First-principles data

crystal; system; theory; remark; result
otherwise clean Si0.5Ge0.5(001)-2×1, strained to the lattice of Si (−2.0%); reaction H* + H* → H2(g) (recombinative desorption) at neighbouring atoms of two dimers in one row (Si-H and Ge-H), 2.36 nm² cell; transition-state theory on HSE06-D3(BJ)//r2SCAN+rVV10; "r2SCAN+rVV10 missed its lab check on barriers; a higher saddle may lie on the way; its electronic state is in doubt; one random arrangement of the alloy"; "log10 of the rate coefficient for crossing the barrier, in s⁻¹, at 400 °C -4.3; log10 of the rate coefficient for crossing the barrier, in s⁻¹, at 600 °C 0.0; log10 of the rate coefficient for crossing the barrier, in s⁻¹, at 800 °C 2.6; log10 of the rate coefficient for crossing the barrier, in s⁻¹, at 1000 °C 4.5"
otherwise clean Si(001)-2×1 at ε∥ = +3.0%; reaction Cl* + H* → HCl(g) (recombinative desorption) at neighbouring atoms of two dimers in one row (Si-Cl and Si-H), 2.51 nm² cell; transition-state theory on r2SCAN+rVV10; "this method missed its lab check on barriers; a bare dimer is flat rather than buckled in some state; a lower path may exist; on this stretched face a flat dimer may be lower; the products lie above the transition state; the saddle may be that of another motion"; "log10 of the rate coefficient for crossing the barrier, in s⁻¹, at 400 °C -5.5; log10 of the rate coefficient for crossing the barrier, in s⁻¹, at 600 °C -1.0; log10 of the rate coefficient for crossing the barrier, in s⁻¹, at 800 °C 1.8; log10 of the rate coefficient for crossing the barrier, in s⁻¹, at 1000 °C 3.7"
AlN(10-10) with Al-OH and N-H surface groups, one on each top Al and N atom; reaction O-H* + HfCl4 → O-HfCl3* + HCl (first ligand exchange), 0.93 nm² cell; transition-state theory on RPBE//r2SCAN+rVV10; "r2SCAN+rVV10 missed its lab check on barriers; a lower path may exist"; "lg(k/s⁻¹), adsorbed state → TS, at 100 °C 0.4; lg(k/s⁻¹), adsorbed state → TS, at 200 °C 3.0; lg(k/s⁻¹), adsorbed state → TS, at 300 °C 4.7; lg(k/s⁻¹), adsorbed state → TS, at 400 °C 5.9"
α-cristobalite SiO2(101) surface with a single-silanol density of 4.9 nm⁻²; reaction O-H* + SiMe3Cl → O-SiMe2Cl* + CH4 (first ligand exchange), 1.63 nm² cell; transition-state theory on ωB97M-V//r2SCAN+rVV10 with a CCSD(T) cluster correction; "r2SCAN+rVV10 missed its lab check on barriers; a lower path may exist; other bonds change too"; "lg(k/s⁻¹), adsorbed state → TS, at 300 °C -5.4; lg(k/s⁻¹), adsorbed state → TS, at 400 °C -2.9"
GaN(0001), with OH on three in four of the top Ga atoms and H2O on the rest; reaction O-H* + MoO2Cl2 → O-MoO2Cl* + HCl (first ligand exchange), 1.05 nm² cell; transition-state theory on ωB97M-V//r2SCAN+rVV10; "r2SCAN+rVV10 missed its lab check on barriers; a higher saddle may lie on the way; a lower path may exist; other bonds change too; the polar slab has an unscreened field"; lg(k/s⁻¹), adsorbed state → TS, at 400 °C 0.2
hydroxylated (0001) surface of wurtzite-type ZnO, bearing 5.6 bridging OH groups per square nanometre; reaction O-H* + SnMe(NMe2)3 → O-SnMe(NMe2)2* + HNMe2 (first ligand exchange), 1.08 nm² cell; transition-state theory on r2SCAN+rVV10; "this method missed its lab check on barriers; the polar slab has an unscreened field"; "lg(k/s⁻¹), adsorbed state → TS, at 100 °C 10.2; lg(k/s⁻¹), adsorbed state → TS, at 200 °C 10.7; lg(k/s⁻¹), adsorbed state → TS, at 300 °C 11.0; lg(k/s⁻¹), adsorbed state → TS, at 400 °C 11.3"
otherwise H-covered 4H-SiC(0001) with bilayer steps; reaction F* + H* → HF(g) (recombinative desorption) at an atom of a step's edge and the lower terrace's nearest (C-F and Si-H), 2.62 nm² cell; transition-state theory on RPBE//r2SCAN+rVV10; r2SCAN+rVV10 missed its lab check on barriers; "log10 of the rate coefficient for crossing the barrier, in s⁻¹, at 1100 °C 5.6; log10 of the rate coefficient for crossing the barrier, in s⁻¹, at 1350 °C 6.9; log10 of the rate coefficient for crossing the barrier, in s⁻¹, at 1600 °C 7.9"
hydroxylated α-Al2O3 substrate, (0001) face, bridging OH site density 15.3 nm⁻²; "reaction O-H* + O-AlEt2* → (O)2AlEt* + C2H6 (later ligand exchange; following O-H* + AlEt3 → O-AlEt2* + C2H6; the grafted Al is bonded to one O and one OH of the surface), 1.37 nm² cell"; transition-state theory on ωB97M-V//r2SCAN+rVV10; r2SCAN+rVV10 missed its lab check on barriers; "log10 of the rate coefficient for crossing the barrier, in s⁻¹, at 100 °C 2.8; log10 of the rate coefficient for crossing the barrier, in s⁻¹, at 200 °C 5.0; log10 of the rate coefficient for crossing the barrier, in s⁻¹, at 300 °C 6.5; log10 of the rate coefficient for crossing the barrier, in s⁻¹, at 400 °C 7.5"
m-HfO2(-111) fluorinated to 18.3 F per nm²; etch step *HfF4 + *O + HF(g) + HF(g) → *HfF4-F + *O-H + HF(g) (HF splitting its H-F bond over HfF4 and O, with a second HF as the proton's relay), at a site where one Hf atom starts bonded to O at 1.96, O at 1.98, O at 2.22, F at 2.01, F at 2.05, F at 2.14, F at 2.34 Å, 1.31 nm² cell; transition-state theory on ωB97M-V//r2SCAN+rVV10; "not checked against measurements; the products lie above the transition state; the surface is metastable, as it has a lower form"; "log10 of the rate coefficient in s⁻¹ for crossing the activation barrier from the adsorbed state, 25 °C -10.5; log10 of the rate coefficient in s⁻¹ for crossing the activation barrier from the adsorbed state, 250 °C -0.8; log10 of the rate coefficient in s⁻¹ for crossing the activation barrier from the adsorbed state, 600 °C 4.4"
clean Si0.5Ge0.5(001)-(2×1) surface of a layer commensurate with the silicon lattice (−2.0% in-plane strain); reaction B (adatom) + Si (top layer) → B (top layer) + Si (adatom) (an adatom's exchange into the top layer), 2.36 nm² cell; transition-state theory on rev-vdW-DF2//r2SCAN+rVV10; "not checked against measurements; one random arrangement of the alloy"; "log10 of the rate coefficient for crossing the barrier, in s⁻¹, at 400 °C 8.8; log10 of the rate coefficient for crossing the barrier, in s⁻¹, at 600 °C 9.9; log10 of the rate coefficient for crossing the barrier, in s⁻¹, at 800 °C 10.5; log10 of the rate coefficient for crossing the barrier, in s⁻¹, at 1000 °C 11.0"
fluorinated β-phase Ga2O3(010) with 11.6 F per square nanometre; "ligand transfer F* + AlCl(CH3)2 → Cl* + AlF(CH3)2, which hands Cl to a top Ga atom (originally bonded to 3 F and 2 O; already with 2 Cl in place of as many F), 1.37 nm² cell"; transition-state theory on HSE06-D3(BJ)//r2SCAN+rVV10; "r2SCAN+rVV10 missed its lab check on barriers; a higher saddle may lie on the way; the products lie above the transition state; the surface is metastable, as it has a lower form"; "log10 of the rate coefficient in s⁻¹ for crossing the activation barrier from the adsorbed state, 150 °C 2.2; log10 of the rate coefficient in s⁻¹ for crossing the activation barrier from the adsorbed state, 250 °C 4.1; log10 of the rate coefficient in s⁻¹ for crossing the activation barrier from the adsorbed state, 350 °C 5.3"
otherwise clean Ge(001)-2×1 at ε∥ = −3.0%; "reaction BH2* → BH* + H* (decomposition of an adsorbed fragment; the group's H moves to a surface Ge atom that is two bonds from its site, and its B atom bonds to a surface Ge atom that is bonded to its site) at the two atoms of one dimer (Ge-BH2 and Ge-H), 2.41 nm² cell"; transition-state theory on HSE06-D3(BJ)//r2SCAN+rVV10; "r2SCAN+rVV10 missed its lab check on barriers; the surface rearranged as it relaxed"; "log10 of the rate coefficient for crossing the barrier, in s⁻¹, at 300 °C -1.7; log10 of the rate coefficient for crossing the barrier, in s⁻¹, at 400 °C 0.5; log10 of the rate coefficient for crossing the barrier, in s⁻¹, at 500 °C 2.2"
Nb(110) with a terrace Cl coverage of 4.9 nm⁻²; etch step *NbOCl2 + *Cl → NbOCl3(g) (the Nb is an adatom, and takes Cl from the terrace), 1.23 nm² cell; transition-state theory on r2SCAN+rVV10; "not checked against measurements; the initial surface has a lower form; the products lie above the transition state"; "log10 of the rate coefficient for barrier crossing in s⁻¹ at 25 °C 9.9; log10 of the rate coefficient for barrier crossing in s⁻¹ at 250 °C 11.1; log10 of the rate coefficient for barrier crossing in s⁻¹ at 600 °C 11.7"
β-Si3N4(0001) bearing 6.0 NH2 groups and 6.0 NH groups per nm²; "reaction N-H* + Si2Cl6 → N-Si(SiCl3)Cl2* + HCl (first ligand exchange; SiCl3 = trichlorosilyl), 1.50 nm² cell"; transition-state theory on ωB97M-V//r2SCAN+rVV10 with a CCSD(T) cluster correction; r2SCAN+rVV10 missed its lab check on barriers; "lg(k/s⁻¹), adsorbed state → TS, at 300 °C 9.0; lg(k/s⁻¹), adsorbed state → TS, at 400 °C 9.6"
α-AlF3(01-12), five-coordinated site; ligand transfer F* + HCOOH → HCOO* + HF, which hands HCOO to a top Al atom (originally bonded to 5 F), 1.92 nm² cell; transition-state theory on HSE06-D3(BJ)//r2SCAN+rVV10; "r2SCAN+rVV10 missed its lab check on barriers; a lower path may exist"; "log10 of the rate coefficient in s⁻¹ for crossing the activation barrier from the adsorbed state, 150 °C -8.0; log10 of the rate coefficient in s⁻¹ for crossing the activation barrier from the adsorbed state, 250 °C -4.1; log10 of the rate coefficient in s⁻¹ for crossing the activation barrier from the adsorbed state, 350 °C -1.4"
pristine InAs(110) surface; reaction MoO2Cl2 → MoO2Cl* + Cl* (dissociative adsorption), 1.57 nm² cell; transition-state theory on r2SCAN+rVV10; this method missed its lab check on barriers; "lg(k/s⁻¹), adsorbed state → TS, at 100 °C 10.2; lg(k/s⁻¹), adsorbed state → TS, at 200 °C 10.7; lg(k/s⁻¹), adsorbed state → TS, at 300 °C 11.0; lg(k/s⁻¹), adsorbed state → TS, at 400 °C 11.2"
bare Co(0001) facet; "reaction SiMe3* → SiMe2* + Me* (further dissociation; following SiMe3(NMe2) → SiMe3* + NMe2*; the grafted Si is bonded to three Co of the surface), 0.84 nm² cell"; transition-state theory on r2SCAN+rVV10; not checked against measurements; "log10 of the rate coefficient for crossing the barrier, in s⁻¹, at 100 °C 6.6; log10 of the rate coefficient for crossing the barrier, in s⁻¹, at 200 °C 7.8; log10 of the rate coefficient for crossing the barrier, in s⁻¹, at 300 °C 8.6; log10 of the rate coefficient for crossing the barrier, in s⁻¹, at 400 °C 9.1"
bare GaAs(110); reaction Zn (adatom) + Ga (top layer) → Zn (top layer) + Ga (adatom) (an adatom's exchange into the top layer), 1.35 nm² cell; transition-state theory on HSE06-D3(BJ)//r2SCAN+rVV10; not checked against measurements; "log10 of the rate coefficient for crossing the barrier, in s⁻¹, at 400 °C 4.1; log10 of the rate coefficient for crossing the barrier, in s⁻¹, at 550 °C 5.7; log10 of the rate coefficient for crossing the barrier, in s⁻¹, at 700 °C 6.8"
bare Cu(111) facet; reaction WCl5 → WCl4* + Cl* (dissociative adsorption), 0.88 nm² cell; transition-state theory on r2SCAN+rVV10; this method missed its lab check on barriers; "lg(k/s⁻¹), adsorbed state → TS, at 100 °C 9.6; lg(k/s⁻¹), adsorbed state → TS, at 200 °C 10.3; lg(k/s⁻¹), adsorbed state → TS, at 300 °C 10.7; lg(k/s⁻¹), adsorbed state → TS, at 400 °C 11.0"
H-covered Si0.75Ge0.25(001)-2×1, strained to the lattice of Si (−1.0%); reaction H* + H* → H2(g) (recombinative desorption) at neighbouring atoms of two dimers in one row (Si-H and Ge-H), 2.36 nm² cell; transition-state theory on r2SCAN+rVV10; "this method missed its lab check on barriers; one random arrangement of the alloy"; "log10 of the rate coefficient for crossing the barrier, in s⁻¹, at 400 °C -0.7; log10 of the rate coefficient for crossing the barrier, in s⁻¹, at 600 °C 2.8; log10 of the rate coefficient for crossing the barrier, in s⁻¹, at 800 °C 5.0; log10 of the rate coefficient for crossing the barrier, in s⁻¹, at 1000 °C 6.5"
W(110) with 3.5 Cl per nm² on its terrace; etch step *WOCl2 + *Cl → WOCl3(g) (the W is an adatom, and takes Cl from the terrace), 1.13 nm² cell; transition-state theory on rev-vdW-DF2//r2SCAN+rVV10; "not checked against measurements; a higher saddle may lie on the way; the products lie above the transition state"; "log10 of the rate coefficient for barrier crossing in s⁻¹ at 25 °C 3.1; log10 of the rate coefficient for barrier crossing in s⁻¹ at 250 °C 7.0; log10 of the rate coefficient for barrier crossing in s⁻¹ at 600 °C 9.1"